{"compound": "Re2AgGa", "space_group": "P4/mmm", "system": "at 8 GPa", "method": "r²SCAN", "remark": "doubtful", "lattice constant c [Å]": 6.624}